Relaxed structures from a DFT study of these cases, among others:
- the reaction HF(g) → HF(surface, split or whole) on β-Si3N4(0001) with 6.0 OH and 6.0 NH per nm², after adsorbing 0.7 HF per nm²
- the removal of one surface atom as NH3(g) on β-Si3N4(0001) with 6.0 OH and 6.0 NH per nm², after adsorbing 0.7 HF per nm²
- the reaction HF(g) → HF(surface, split or whole) on β-Si3N4(0001) with 6.0 OH and 6.0 NH per nm², after adsorbing 1.3 HF per nm²
- the removal of one surface atom as NH3(g) on β-Si3N4(0001) with 6.0 OH and 6.0 NH per nm², after adsorbing 1.3 HF per nm²
- the reaction HF(g) → HF(surface, split or whole) on β-Si3N4(0001) with 6.0 OH and 6.0 NH per nm², after adsorbing 2.7 HF per nm²
- the removal of one surface atom as NH3(g) on β-Si3N4(0001) with 6.0 OH and 6.0 NH per nm², after adsorbing 2.7 HF per nm²
- the reaction HF(g) → HF(surface, split or whole) on β-Si3N4(0001) with 6.0 OH and 6.0 NH per nm², after adsorbing 4.0 HF per nm²
- the removal of one surface atom as NH3(g) on β-Si3N4(0001) with 6.0 OH and 6.0 NH per nm², after adsorbing 4.0 HF per nm²

They can include metastable forms and reference structures, such as a clean host or a free molecule. Learned potentials proposed many of the starting structures, and made any amorphous part.

The surface at one coverage (FH37N60O9Si45), relaxed in r2SCAN+rVV10 with the first 60 atoms held:
152
Lattice="13.1581 0 0 -6.5791 11.3953 0 0 0 28" pbc="T T F"
H 10.907 0.976 2
H 6.859 1.361 2
H 1.971 1.461 2
H 4.328 4.775 2
H 0.28 5.159 2
H 8.55 5.26 2
H -2.251 8.573 2
H 6.859 8.958 2
H 1.971 9.058 2
H 4.546 1.866 2.36
H -0.657 2.727 2.36
H 9.269 3.005 2.359
H -2.033 5.664 2.36
H 5.922 6.525 2.36
H 2.689 6.803 2.359
H 4.546 9.463 2.36
H -0.657 10.323 2.36
H -3.89 10.602 2.359
N 8.772 0 3.197
Si 10.487 0.212 3.197
Si 7.731 1.379 3.197
Si 1.52 2.207 3.197
N -0.203 2.392 3.197
N 4.609 2.426 3.197
N 8.752 2.779 3.197
N 2.193 3.798 3.197
Si 3.908 4.011 3.197
Si 1.152 5.177 3.197
Si 8.099 6.006 3.197
N -1.97 6.225 3.197
N 6.376 6.191 3.197
N 2.173 6.577 3.197
N -4.386 7.597 3.197
Si -2.672 7.809 3.197
Si 7.731 8.975 3.197
Si 1.52 9.804 3.197
N -0.203 9.989 3.197
N 4.609 10.023 3.197
N -4.406 10.375 3.197
N 4.386 0 4.649
N 10.985 1.02 4.649
N 1.97 1.372 4.649
N 6.783 1.406 4.649
Si 5.059 1.591 4.649
Si -1.152 2.42 4.649
Si 9.251 3.586 4.649
N -2.193 3.799 4.649
N 4.406 4.818 4.649
N 0.203 5.205 4.649
N 8.549 5.171 4.649
Si -1.52 5.389 4.649
Si 5.427 6.218 4.649
Si 2.672 7.384 4.649
N 4.386 7.597 4.649
N -2.173 8.617 4.649
N 1.97 8.969 4.649
N 6.782 9.003 4.649
Si 5.059 9.188 4.649
Si -1.152 10.017 4.649
Si -3.908 11.183 4.649
N 8.769 0 6.116
Si 10.488 0.202 6.101
Si 7.741 1.394 6.098
Si 1.512 2.212 6.097
N -0.216 2.387 6.102
N 4.622 2.411 6.101
N 8.77 2.791 6.102
N 2.199 3.801 6.107
Si 3.918 3.995 6.096
Si 1.162 5.183 6.09
Si 8.086 6.006 6.102
N -1.965 6.208 6.102
N 6.36 6.197 6.098
N 2.182 6.589 6.1
N 8.77 7.596 6.121
Si -2.666 7.797 6.101
Si 7.74 8.988 6.096
Si 1.501 9.806 6.096
N -0.223 9.992 6.102
N 4.607 10.005 6.099
N -4.401 10.394 6.1
N 1.984 1.4 7.544
N 4.427 4.792 7.545
N 0.22 5.205 7.54
N -2.186 8.606 7.547
N 1.943 8.972 7.548
N 6.787 9.01 7.542
Si 5.069 9.172 7.549
N 10.991 0.988 7.561
N 6.805 1.431 7.551
Si 5.083 1.587 7.565
Si -1.152 2.394 7.573
Si 9.257 3.605 7.568
N 8.526 5.172 7.554
Si -1.503 5.388 7.571
Si 5.421 6.202 7.561
Si 2.653 7.398 7.565
Si -1.174 10.001 7.565
Si -3.914 11.209 7.564
N 4.388 0.005 7.662
N -2.182 3.791 7.665
N 4.376 7.587 7.665
N -0.131 2.387 8.948
N -1.991 6.279 8.938
N -4.428 10.333 8.936
Si 10.48 0.211 9.028
Si 7.74 1.353 9.014
Si 1.559 2.215 9.018
N 4.586 2.446 8.979
N 8.771 2.726 8.971
Si 3.909 4.022 9.012
Si 1.162 5.138 8.975
Si 8.132 6.012 9.028
N 6.421 6.22 8.964
N 2.156 6.533 8.98
Si -2.689 7.829 9.025
Si 7.737 8.96 8.998
Si 1.526 9.814 9.01
N -0.171 10.011 8.967
N 4.565 10.01 8.985
N 2.215 3.807 9.113
N 2.199 11.386 9.129
N 8.765 7.602 9.162
H 4.126 1.825 9.645
H 2.938 6.423 9.627
H 6.106 6.92 9.634
H 4.004 9.394 9.58
H -0.493 10.698 9.646
H 9.522 2.679 9.657
H -3.803 10.451 9.726
H -0.591 2.747 9.775
H -2.067 5.726 9.784
H 5.878 9.47 9.982
H 6.037 1.954 10.242
F 0.195 5.122 10.244
H 5.277 5.205 10.239
H 1.861 8.035 10.235
O 6.766 1.317 10.324
O 2.121 1.451 10.34
H 8.406 4.236 10.271
O 4.357 4.901 10.315
O 8.6 5.182 10.348
O -2.246 8.674 10.349
H -1.314 8.931 10.324
O 2.065 8.982 10.311
O 6.702 9.005 10.287
O 10.936 1.038 10.356
H 1.503 0.846 10.794
H 11.776 0.77 10.768
H 6.849 10.446 11.32
O -6.402 11.383 11.596
H -6.393 11.387 12.558

The surface at one coverage (F2H38N60O9Si45), relaxed in r2SCAN+rVV10 with the first 60 atoms held:
154
Lattice="13.1581 0 0 -6.5791 11.3953 0 0 0 28" pbc="T T F"
H 10.907 0.976 2
H 6.859 1.361 2
H 1.971 1.461 2
H 4.328 4.775 2
H 0.28 5.159 2
H 8.55 5.26 2
H -2.251 8.573 2
H 6.859 8.958 2
H 1.971 9.058 2
H 4.546 1.866 2.36
H -0.657 2.727 2.36
H 9.269 3.005 2.359
H -2.033 5.664 2.36
H 5.922 6.525 2.36
H 2.689 6.803 2.359
H 4.546 9.463 2.36
H -0.657 10.323 2.36
H -3.89 10.602 2.359
N 8.772 0 3.197
Si 10.487 0.212 3.197
Si 7.731 1.379 3.197
Si 1.52 2.207 3.197
N -0.203 2.392 3.197
N 4.609 2.426 3.197
N 8.752 2.779 3.197
N 2.193 3.798 3.197
Si 3.908 4.011 3.197
Si 1.152 5.177 3.197
Si 8.099 6.006 3.197
N -1.97 6.225 3.197
N 6.376 6.191 3.197
N 2.173 6.577 3.197
N -4.386 7.597 3.197
Si -2.672 7.809 3.197
Si 7.731 8.975 3.197
Si 1.52 9.804 3.197
N -0.203 9.989 3.197
N 4.609 10.023 3.197
N -4.406 10.375 3.197
N 4.386 0 4.649
N 10.985 1.02 4.649
N 1.97 1.372 4.649
N 6.783 1.406 4.649
Si 5.059 1.591 4.649
Si -1.152 2.42 4.649
Si 9.251 3.586 4.649
N -2.193 3.799 4.649
N 4.406 4.818 4.649
N 0.203 5.205 4.649
N 8.549 5.171 4.649
Si -1.52 5.389 4.649
Si 5.427 6.218 4.649
Si 2.672 7.384 4.649
N 4.386 7.597 4.649
N -2.173 8.617 4.649
N 1.97 8.969 4.649
N 6.782 9.003 4.649
Si 5.059 9.188 4.649
Si -1.152 10.017 4.649
Si -3.908 11.183 4.649
N 8.775 0.004 6.1
Si 10.493 0.2 6.099
Si 7.745 1.389 6.091
Si 1.505 2.202 6.108
N -0.221 2.377 6.102
N 4.617 2.409 6.098
N 8.753 2.796 6.097
Si 3.918 3.999 6.115
Si 1.167 5.181 6.09
Si 8.077 6.006 6.099
N -1.983 6.211 6.094
N 6.35 6.192 6.106
N 2.189 6.585 6.104
N 8.764 7.596 6.112
Si -2.675 7.797 6.094
Si 7.734 8.982 6.101
Si 1.512 9.814 6.09
N -0.215 9.986 6.094
N 4.626 10.011 6.106
N -4.395 10.385 6.097
N 2.196 3.79 6.155
N 10.965 1.01 7.549
N 6.805 1.417 7.538
Si 5.093 1.569 7.543
N 0.147 5.158 7.453
N -2.171 8.589 7.544
N 1.968 8.994 7.533
Si -3.889 11.191 7.543
N 1.962 1.37 7.57
Si -1.187 2.41 7.553
Si 9.217 3.602 7.569
N 4.412 4.789 7.583
N 8.508 5.176 7.553
Si -1.544 5.374 7.552
Si 5.409 6.212 7.575
Si 2.671 7.411 7.561
N 6.81 9.022 7.564
Si 5.086 9.2 7.582
Si -1.151 9.981 7.558
N -2.177 11.378 7.643
N 10.928 3.789 7.66
N 4.388 7.606 7.668
H 0.491 4.495 8.141
H 1.156 6.277 8.786
N 4.583 2.407 8.943
N -0.15 2.494 8.914
Si 10.467 0.234 9.022
Si 7.72 1.352 9.012
Si 1.511 2.17 9.047
N 8.722 2.742 8.978
Si 8.128 6.023 9.022
N -1.956 6.249 8.965
N 6.417 6.242 8.979
N 2.102 6.617 8.976
Si -2.663 7.795 9.015
Si 7.748 8.953 9.024
Si 1.55 9.822 8.998
N -0.155 9.996 8.959
N 4.597 10.084 8.966
N -4.352 10.325 8.978
N 8.766 0.006 9.114
Si 3.942 3.992 9.064
N -4.366 7.596 9.114
N 2.303 3.649 9.386
H 4.183 1.78 9.636
H -3.534 10.136 9.563
H -0.482 10.677 9.644
H 9.479 2.682 9.657
H 6.09 6.938 9.651
H -0.657 2.713 9.763
H 1.744 4.391 9.782
H -2.186 5.662 9.761
H 4.458 9.487 9.776
H 1.905 0.195 9.9
H 5.454 5.146 10.106
O 1.795 1.122 10.302
O 10.88 1.143 10.313
O 6.753 1.29 10.328
H 6.067 1.971 10.316
H 8.407 4.258 10.285
O 8.618 5.201 10.339
O -2.255 8.687 10.323
H -1.313 8.908 10.348
O 2.021 8.979 10.31
O 4.58 4.773 10.355
O 6.824 8.914 10.361
Si 2.243 7.384 10.496
H 11.634 0.836 10.846
H 6.539 9.745 10.764
H 0.679 0.659 11.14
H 4.023 6.286 11.127
O 3.679 7.197 11.194
F 1.07 6.793 11.388
F -0.088 0.19 11.555

The surface at one coverage (F2H38N60O9Si45), relaxed in r2SCAN+rVV10 with the first 60 atoms held:
154
Lattice="13.1581 0 0 -6.5791 11.3953 0 0 0 28" pbc="T T F"
H 10.907 0.976 2
H 6.859 1.361 2
H 1.971 1.461 2
H 4.328 4.775 2
H 0.28 5.159 2
H 8.55 5.26 2
H -2.251 8.573 2
H 6.859 8.958 2
H 1.971 9.058 2
H 4.546 1.866 2.36
H -0.657 2.727 2.36
H 9.269 3.005 2.359
H -2.033 5.664 2.36
H 5.922 6.525 2.36
H 2.689 6.803 2.359
H 4.546 9.463 2.36
H -0.657 10.323 2.36
H -3.89 10.602 2.359
N 8.772 0 3.197
Si 10.487 0.212 3.197
Si 7.731 1.379 3.197
Si 1.52 2.207 3.197
N -0.203 2.392 3.197
N 4.609 2.426 3.197
N 8.752 2.779 3.197
N 2.193 3.798 3.197
Si 3.908 4.011 3.197
Si 1.152 5.177 3.197
Si 8.099 6.006 3.197
N -1.97 6.225 3.197
N 6.376 6.191 3.197
N 2.173 6.577 3.197
N -4.386 7.597 3.197
Si -2.672 7.809 3.197
Si 7.731 8.975 3.197
Si 1.52 9.804 3.197
N -0.203 9.989 3.197
N 4.609 10.023 3.197
N -4.406 10.375 3.197
N 4.386 0 4.649
N 10.985 1.02 4.649
N 1.97 1.372 4.649
N 6.783 1.406 4.649
Si 5.059 1.591 4.649
Si -1.152 2.42 4.649
Si 9.251 3.586 4.649
N -2.193 3.799 4.649
N 4.406 4.818 4.649
N 0.203 5.205 4.649
N 8.549 5.171 4.649
Si -1.52 5.389 4.649
Si 5.427 6.218 4.649
Si 2.672 7.384 4.649
N 4.386 7.597 4.649
N -2.173 8.617 4.649
N 1.97 8.969 4.649
N 6.782 9.003 4.649
Si 5.059 9.188 4.649
Si -1.152 10.017 4.649
Si -3.908 11.183 4.649
Si 10.49 0.2 6.094
Si 7.747 1.4 6.108
Si 1.507 2.201 6.111
N -0.209 2.409 6.091
N 4.616 2.417 6.094
N 8.756 2.81 6.106
N 2.182 3.792 6.134
Si 3.894 3.996 6.082
Si 1.165 5.188 6.1
Si 8.079 6.002 6.119
N -1.962 6.222 6.087
N 6.361 6.209 6.097
N 2.156 6.604 6.104
Si -2.682 7.802 6.086
Si 7.737 8.987 6.112
Si 1.51 9.807 6.115
N -0.208 10.008 6.097
N 4.617 10.01 6.104
N -4.407 10.396 6.097
N 8.769 0.006 6.152
N 8.762 7.592 6.15
N 10.998 1.074 7.446
N 4.377 4.87 7.434
N -2.179 8.668 7.439
Si 5.093 1.595 7.528
Si -1.165 2.439 7.54
Si -1.462 5.399 7.506
Si 5.37 6.235 7.528
Si -1.165 10.017 7.549
Si -3.869 11.2 7.548
N 4.419 0.042 7.613
N 1.958 1.381 7.581
N 6.804 1.442 7.592
Si 9.294 3.626 7.556
N -2.159 3.861 7.601
N 0.244 5.233 7.573
N 8.515 5.186 7.602
Si 2.642 7.402 7.573
N 4.353 7.633 7.598
N 1.942 8.997 7.591
N 6.797 8.991 7.589
Si 5.077 9.184 7.557
H 10.523 0.803 8.296
H 3.935 4.573 8.292
H -2.67 8.421 8.287
F 4.623 2.406 8.826
F -1.96 6.241 8.791
N 8.95 2.698 8.932
N -4.243 10.27 8.91
Si 7.761 1.45 9.026
N -0.23 2.39 8.957
N 6.277 6.158 8.952
N 2.211 6.541 9.025
Si 7.75 9.008 9.044
N -0.249 9.91 8.982
O 4.649 9.954 8.955
Si 1.449 2.147 9.062
Si 1.145 5.185 9.067
Si 7.942 5.93 9.076
Si 1.443 9.754 9.085
N 2.033 3.737 9.37
N 8.519 7.51 9.43
H 5.413 10.347 9.426
N 1.947 11.367 9.395
H -0.612 2.949 9.712
H 2.921 3.852 9.839
H 5.793 6.556 9.755
H -0.701 10.336 9.784
H 9.365 0.066 9.956
H -3.796 7.613 9.982
H -0.654 5.935 10.161
H 4.492 8.501 10.191
O 1.809 1.151 10.309
O 8.258 4.922 10.34
O 0.057 5.3 10.304
O 1.958 8.85 10.334
O 7.117 2.218 10.389
Si 8.386 3.308 10.434
N 7.085 9.873 10.43
Si 2.661 7.375 10.486
Si -4.667 10.92 10.455
O 4.264 7.684 10.67
H 6.68 9.439 11.248
H 5.373 1.559 11.434
O -3.71 10.61 11.709
H 3.855 2.036 11.778
O 9.216 2.975 11.789
N 2.255 6.441 11.829
H 1.359 5.988 11.913
H -3.01 11.312 11.865
N 4.56 1.343 12.008
H 9.76 3.682 12.141
H 2.706 6.612 12.711
H 4.834 1.513 12.969

The surface at one coverage (F4H40N60O9Si45), relaxed in r2SCAN+rVV10 with the first 60 atoms held:
158
Lattice="13.1581 0 0 -6.5791 11.3953 0 0 0 28" pbc="T T F"
H 10.907 0.976 2
H 6.859 1.361 2
H 1.971 1.461 2
H 4.328 4.775 2
H 0.28 5.159 2
H 8.55 5.26 2
H -2.251 8.573 2
H 6.859 8.958 2
H 1.971 9.058 2
H 4.546 1.866 2.36
H -0.657 2.727 2.36
H 9.269 3.005 2.359
H -2.033 5.664 2.36
H 5.922 6.525 2.36
H 2.689 6.803 2.359
H 4.546 9.463 2.36
H -0.657 10.323 2.36
H -3.89 10.602 2.359
N 8.772 0 3.197
Si 10.487 0.212 3.197
Si 7.731 1.379 3.197
Si 1.52 2.207 3.197
N -0.203 2.392 3.197
N 4.609 2.426 3.197
N 8.752 2.779 3.197
N 2.193 3.798 3.197
Si 3.908 4.011 3.197
Si 1.152 5.177 3.197
Si 8.099 6.006 3.197
N -1.97 6.225 3.197
N 6.376 6.191 3.197
N 2.173 6.577 3.197
N -4.386 7.597 3.197
Si -2.672 7.809 3.197
Si 7.731 8.975 3.197
Si 1.52 9.804 3.197
N -0.203 9.989 3.197
N 4.609 10.023 3.197
N -4.406 10.375 3.197
N 4.386 0 4.649
N 10.985 1.02 4.649
N 1.97 1.372 4.649
N 6.783 1.406 4.649
Si 5.059 1.591 4.649
Si -1.152 2.42 4.649
Si 9.251 3.586 4.649
N -2.193 3.799 4.649
N 4.406 4.818 4.649
N 0.203 5.205 4.649
N 8.549 5.171 4.649
Si -1.52 5.389 4.649
Si 5.427 6.218 4.649
Si 2.672 7.384 4.649
N 4.386 7.597 4.649
N -2.173 8.617 4.649
N 1.97 8.969 4.649
N 6.782 9.003 4.649
Si 5.059 9.188 4.649
Si -1.152 10.017 4.649
Si -3.908 11.183 4.649
N 8.759 0.007 6.128
Si 10.473 0.205 6.086
Si 7.734 1.399 6.107
Si 1.51 2.211 6.109
N -0.214 2.405 6.104
N 4.605 2.412 6.087
N 8.744 2.812 6.114
N 2.182 3.803 6.132
Si 3.899 3.999 6.09
Si 1.162 5.194 6.101
Si 8.09 6.012 6.108
N -1.976 6.21 6.087
N 6.368 6.208 6.102
N 2.168 6.605 6.112
N 8.764 7.605 6.138
Si -2.678 7.804 6.092
Si 7.742 8.997 6.101
Si 1.511 9.81 6.103
N -0.211 10 6.1
N 4.604 10.01 6.086
N -4.41 10.407 6.114
N 10.955 1.082 7.444
N 4.383 4.878 7.448
Si 5.08 1.584 7.523
Si -1.5 5.371 7.507
N -2.185 8.674 7.453
Si 5.08 9.169 7.506
N 1.989 1.415 7.57
N 6.793 1.441 7.565
Si -1.158 2.407 7.568
Si 9.239 3.61 7.578
N 0.213 5.229 7.56
N 8.57 5.217 7.573
Si 5.424 6.206 7.568
Si 2.664 7.405 7.578
N 1.994 9.006 7.559
N 6.795 9.034 7.561
Si -1.149 10.012 7.568
Si -3.907 11.213 7.577
N 4.398 0.022 7.657
N -2.19 3.819 7.67
N 4.392 7.616 7.663
H 10.409 0.838 8.26
H 3.948 4.554 8.301
H -2.704 8.418 8.284
F 4.558 2.442 8.765
F -1.996 6.245 8.769
F 4.589 10.041 8.769
N -0.191 2.283 8.97
N 8.749 2.782 9.03
N 6.389 6.092 8.972
N 2.16 6.592 9.033
Si 1.533 9.797 9.04
N -0.169 9.908 8.969
N -4.39 10.386 9.028
Si 7.666 1.423 9.068
Si 1.509 2.187 9.063
Si 1.102 5.23 9.054
Si 8.084 6.001 9.058
Si 7.688 9.044 9.052
N 8.645 0.015 9.281
N 8.586 7.619 9.348
N 2.004 3.809 9.351
H 9.487 0.127 9.83
H -0.67 2.62 9.8
H 5.904 6.43 9.8
H -0.632 10.343 9.764
H 2.842 3.923 9.909
H -3.768 7.737 9.953
H -0.605 6.138 10.144
H 6.015 9.994 10.153
O 2.098 1.319 10.307
O 6.564 1.498 10.26
O 8.711 5.147 10.307
O -0.033 5.37 10.264
O 2.136 8.939 10.297
O 6.568 9.212 10.269
H 4.774 0.691 10.457
Si 9.217 3.615 10.458
Si 2.651 7.39 10.504
H 4.813 8.146 10.521
Si -3.901 11.192 10.495
H -1.757 4.266 10.578
O 10.797 3.555 10.832
O 4.257 7.412 10.808
O -2.294 11.309 10.776
H 6.816 0.943 11.063
F 8.529 2.916 11.699
N -4.442 10.308 11.827
H 1.172 6.079 11.872
N 2.024 6.613 11.861
H -5.354 9.886 11.882
H 1.057 10.415 12.069
N 0.431 11.182 12.298
H -0.501 10.799 12.408
H 2.607 6.472 12.668
H -4.008 10.443 12.724
H 7.302 0.168 13.189

The surface at one coverage (F6H42N60O9Si45), relaxed in r2SCAN+rVV10 with the first 60 atoms held:
162
Lattice="13.1581 0 0 -6.5791 11.3953 0 0 0 28" pbc="T T F"
H 10.907 0.976 2
H 6.859 1.361 2
H 1.971 1.461 2
H 4.328 4.775 2
H 0.28 5.159 2
H 8.55 5.26 2
H -2.251 8.573 2
H 6.859 8.958 2
H 1.971 9.058 2
H 4.546 1.866 2.36
H -0.657 2.727 2.36
H 9.269 3.005 2.359
H -2.033 5.664 2.36
H 5.922 6.525 2.36
H 2.689 6.803 2.359
H 4.546 9.463 2.36
H -0.657 10.323 2.36
H -3.89 10.602 2.359
N 8.772 0 3.197
Si 10.487 0.212 3.197
Si 7.731 1.379 3.197
Si 1.52 2.207 3.197
N -0.203 2.392 3.197
N 4.609 2.426 3.197
N 8.752 2.779 3.197
N 2.193 3.798 3.197
Si 3.908 4.011 3.197
Si 1.152 5.177 3.197
Si 8.099 6.006 3.197
N -1.97 6.225 3.197
N 6.376 6.191 3.197
N 2.173 6.577 3.197
N -4.386 7.597 3.197
Si -2.672 7.809 3.197
Si 7.731 8.975 3.197
Si 1.52 9.804 3.197
N -0.203 9.989 3.197
N 4.609 10.023 3.197
N -4.406 10.375 3.197
N 4.386 0 4.649
N 10.985 1.02 4.649
N 1.97 1.372 4.649
N 6.783 1.406 4.649
Si 5.059 1.591 4.649
Si -1.152 2.42 4.649
Si 9.251 3.586 4.649
N -2.193 3.799 4.649
N 4.406 4.818 4.649
N 0.203 5.205 4.649
N 8.549 5.171 4.649
Si -1.52 5.389 4.649
Si 5.427 6.218 4.649
Si 2.672 7.384 4.649
N 4.386 7.597 4.649
N -2.173 8.617 4.649
N 1.97 8.969 4.649
N 6.782 9.003 4.649
Si 5.059 9.188 4.649
Si -1.152 10.017 4.649
Si -3.908 11.183 4.649
N 8.767 0.009 6.135
Si 10.482 0.207 6.09
Si 7.737 1.396 6.109
Si 1.509 2.21 6.113
N -0.213 2.411 6.102
N 4.607 2.405 6.094
N 8.741 2.814 6.112
N 2.188 3.804 6.144
Si 3.904 3.995 6.087
Si 1.159 5.196 6.105
Si 8.092 6.011 6.113
N -1.986 6.202 6.093
N 6.371 6.206 6.089
N 2.159 6.61 6.098
N 8.765 7.603 6.146
Si -2.675 7.799 6.089
Si 7.741 8.999 6.107
Si 1.511 9.812 6.108
N -0.21 10.007 6.1
N 4.607 10.012 6.088
N -4.411 10.408 6.103
N 4.416 4.865 7.445
N -2.16 8.659 7.445
N 10.989 1.068 7.451
Si 5.082 1.573 7.529
Si -1.501 5.372 7.522
Si 5.394 6.243 7.52
Si 5.081 9.182 7.516
N 1.971 1.396 7.58
N 6.791 1.411 7.57
Si -1.157 2.418 7.568
Si 9.242 3.603 7.584
N 0.206 5.224 7.562
N 8.539 5.198 7.6
Si 2.653 7.414 7.563
N 4.372 7.636 7.636
N 1.967 9.004 7.576
N 6.792 9.029 7.57
Si -1.149 10.011 7.567
Si -3.905 11.204 7.572
N 4.394 0.017 7.672
N -2.195 3.821 7.68
H 3.77 4.738 8.214
H 10.445 0.829 8.27
H -2.714 8.436 8.259
F 4.587 2.433 8.789
F -1.978 6.229 8.8
F 4.622 10.027 8.799
N 6.343 6.237 8.931
N 2.205 6.482 8.915
N -4.368 10.28 8.933
N -0.192 2.347 8.982
N 8.74 2.723 8.957
Si 8.028 5.999 9.045
N -0.192 9.908 8.987
Si 7.683 1.392 9.066
Si 1.504 2.18 9.061
Si 1.107 5.199 9.051
Si 7.698 8.993 9.053
Si 1.507 9.776 9.064
N 2.035 3.783 9.325
N 8.623 7.57 9.329
N 2.05 11.379 9.296
H 5.949 6.867 9.623
H -0.574 2.909 9.737
H 2.8 6.661 9.72
H -3.742 10.428 9.716
H 9.157 3.06 9.816
H 2.935 3.9 9.768
H -3.642 7.668 9.791
H -0.639 10.336 9.792
H 9.468 0.097 9.851
H 5.488 4.306 10.182
O 2.044 1.332 10.337
O 6.671 1.534 10.347
O 0.089 5.299 10.334
H -0.579 5.99 10.289
O 2.067 8.932 10.343
O 8.297 5.151 10.441
O 6.703 9.031 10.364
H 6.035 9.722 10.447
H 6.424 2.473 10.596
H 5.181 0.768 10.816
O 4.396 0.269 11.136
N 5.89 4.028 11.073
O 3.961 7.408 11.162
Si 3.142 8.763 11.53
F 4.096 10.045 11.511
Si 3.047 1.05 11.558
Si 7.138 5.082 11.58
H 6.979 7.374 11.632
H 5.143 3.728 11.697
H 4.755 7.144 11.659
O 6.561 6.565 11.967
N 3.376 2.532 12.355
H 2.605 3.187 12.382
F 2.298 0.01 12.496
F 7.763 4.446 12.884
N 2.529 8.692 13.1
H 3.786 2.468 13.277
H 1.99 7.895 13.398
H 2.219 9.531 13.563

The surface at one coverage (F6H42N60O9Si45), relaxed in r2SCAN+rVV10 with the first 60 atoms held:
162
Lattice="13.1581 0 0 -6.5791 11.3953 0 0 0 28" pbc="T T F"
H 10.907 0.976 2
H 6.859 1.361 2
H 1.971 1.461 2
H 4.328 4.775 2
H 0.28 5.159 2
H 8.55 5.26 2
H -2.251 8.573 2
H 6.859 8.958 2
H 1.971 9.058 2
H 4.546 1.866 2.36
H -0.657 2.727 2.36
H 9.269 3.005 2.359
H -2.033 5.664 2.36
H 5.922 6.525 2.36
H 2.689 6.803 2.359
H 4.546 9.463 2.36
H -0.657 10.323 2.36
H -3.89 10.602 2.359
N 8.772 0 3.197
Si 10.487 0.212 3.197
Si 7.731 1.379 3.197
Si 1.52 2.207 3.197
N -0.203 2.392 3.197
N 4.609 2.426 3.197
N 8.752 2.779 3.197
N 2.193 3.798 3.197
Si 3.908 4.011 3.197
Si 1.152 5.177 3.197
Si 8.099 6.006 3.197
N -1.97 6.225 3.197
N 6.376 6.191 3.197
N 2.173 6.577 3.197
N -4.386 7.597 3.197
Si -2.672 7.809 3.197
Si 7.731 8.975 3.197
Si 1.52 9.804 3.197
N -0.203 9.989 3.197
N 4.609 10.023 3.197
N -4.406 10.375 3.197
N 4.386 0 4.649
N 10.985 1.02 4.649
N 1.97 1.372 4.649
N 6.783 1.406 4.649
Si 5.059 1.591 4.649
Si -1.152 2.42 4.649
Si 9.251 3.586 4.649
N -2.193 3.799 4.649
N 4.406 4.818 4.649
N 0.203 5.205 4.649
N 8.549 5.171 4.649
Si -1.52 5.389 4.649
Si 5.427 6.218 4.649
Si 2.672 7.384 4.649
N 4.386 7.597 4.649
N -2.173 8.617 4.649
N 1.97 8.969 4.649
N 6.782 9.003 4.649
Si 5.059 9.188 4.649
Si -1.152 10.017 4.649
Si -3.908 11.183 4.649
N 8.764 0.008 6.137
Si 10.483 0.203 6.092
Si 7.74 1.398 6.103
Si 1.511 2.216 6.102
N -0.211 2.408 6.099
N 4.607 2.413 6.09
N 8.749 2.809 6.114
N 2.184 3.806 6.13
Si 3.899 4.005 6.091
Si 1.158 5.196 6.107
Si 8.088 6.015 6.101
N -1.971 6.213 6.087
N 6.366 6.203 6.102
N 2.167 6.608 6.114
N 8.761 7.606 6.128
Si -2.681 7.8 6.088
Si 7.734 8.995 6.108
Si 1.511 9.811 6.103
N -0.213 10.005 6.102
N 4.6 10.007 6.085
N -4.413 10.407 6.114
N -2.197 8.679 7.449
N 10.975 1.081 7.453
Si 5.082 1.583 7.519
N 4.384 4.878 7.452
Si -1.492 5.389 7.523
Si 5.076 9.178 7.521
N 1.99 1.416 7.564
N 6.798 1.442 7.567
Si -1.152 2.42 7.564
Si 9.253 3.621 7.568
N 0.22 5.242 7.568
N 8.572 5.216 7.559
Si 5.425 6.21 7.571
Si 2.666 7.406 7.576
N 1.979 9.007 7.566
N 6.788 9.039 7.561
Si -1.163 10.013 7.561
Si -3.921 11.207 7.577
N 4.388 0.026 7.668
N -2.182 3.827 7.662
N 4.39 7.617 7.662
H 10.472 0.8 8.286
H 3.852 4.617 8.274
H -2.757 8.438 8.259
F 4.596 2.44 8.786
F -2.016 6.251 8.762
F 4.533 10.043 8.751
Si 1.534 2.231 9.034
N -0.171 2.328 8.969
N 8.76 2.811 9.038
Si 8.106 6.026 9.033
N 6.406 6.098 8.969
N 2.169 6.605 9.046
Si 1.516 9.819 9.032
N -0.189 9.916 8.971
N -4.423 10.396 9.04
Si 7.692 1.453 9.056
Si 1.08 5.246 9.088
Si 7.631 9.04 9.09
N 8.614 0.034 9.304
N 2.057 3.84 9.285
N 8.619 7.64 9.275
H -0.601 2.824 9.747
H -0.625 10.409 9.746
H 5.948 6.493 9.787
H 2.835 3.942 9.926
H -3.73 7.747 9.873
H 9.383 0.125 9.962
O 2.133 1.375 10.3
O 6.604 1.534 10.3
O 8.739 5.186 10.29
O -0.02 5.287 10.281
O 2.096 8.972 10.313
O 6.528 9.104 10.268
H 12.372 0.677 10.373
H 6.214 2.402 10.445
Si 9.271 3.667 10.448
Si 2.686 7.46 10.449
H -0.892 8.281 10.427
Si -3.925 11.243 10.448
H 4.816 0.549 10.589
H -1.698 4.337 10.6
H -0.358 6.186 10.632
H 4.895 8.156 10.553
H 6.191 10.036 10.626
O 10.844 3.61 10.804
O 4.261 7.45 10.785
O -2.339 11.194 10.794
N 12.291 0.006 11.135
N -0.9 7.611 11.194
H 11.325 0.036 11.476
H -1.836 7.588 11.584
F 8.55 2.997 11.693
F 2.007 6.784 11.71
F -4.601 10.566 11.708
H 12.887 0.342 11.883
H -0.285 7.974 11.914
H 2.374 10.527 12.068
H 8.705 0.737 12.239
N 9.406 0.007 12.31
H 3.086 11.345 13.288
